Crystal	Space group	System	Theory	Remark	Highest optical phonon frequency at Γ [cm^-1]
ScAgLiAl	F-43m	-	DFT (PBEsol)	without LO-TO splitting	379
Cd$_{5}$Zn$_{2}$Se$_{3}$Te$_{4}$	Imm2	-	PET-MAD-S 1.6 (machine-learned potential)	without LO-TO splitting	158
Pt$_{3}$PdNi$_{4}$	Pmm2	-	EAM (force field)	without LO-TO splitting	263
Cs$_{2}$NaTa$_{3}$O$_{9}$	P-3m1	-	DFT (PBEsol)	without LO-TO splitting	833
Sc2AuIn	P4/mmm	-	DFT (PBEsol)	without LO-TO splitting	227
RhCu$_{6}$	R-3m	-	MACE-MPA-0 (machine-learned potential)	without LO-TO splitting	221
Al$_{6}$N$_{3}$As$_{2}$Bi	Cm	-	PET-MAD-S 1.6 (machine-learned potential)	without LO-TO splitting	654
Ru2Co3Ni2	R3m	-	SevenNet-0 (machine-learned potential)	not the ground state; without LO-TO splitting	313
Hf$_{3}$ZrO$_{8}$	P-4m2	-	DFT (PBEsol)	without LO-TO splitting	669
Nb$_{4}$Sn$_{3}$	I4/mmm	-	PET-OMat-S (machine-learned potential)	without LO-TO splitting	211
Cd5BeSe4Te2	P3m1	-	r2SCAN meta-GGA	without LO-TO splitting	523
TeP$_{2}$O$_{6}$F$_{2}$	P-3	-	SevenNet-l3i5+D3(BJ) (machine-learned potential)	without LO-TO splitting	999
CdHg$_{3}$BeTe$_{5}$	R3m	-	MACE-MPA-0+D3(BJ) (machine-learned potential)	without LO-TO splitting	456
HfIr$_{5}$Cd$_{4}$	P4/mmm	-	PET-OMat-S (machine-learned potential)	without LO-TO splitting	175
C$_{10}$H$_{10}$Cl$_{4}$N$_{2}$Pt	C2/m	at 1 GPa	r2SCAN+D3(BJ)	without LO-TO splitting	3257
GaB3N3As	P3m1	-	SevenNet-l3i5 (machine-learned potential)	without LO-TO splitting	1128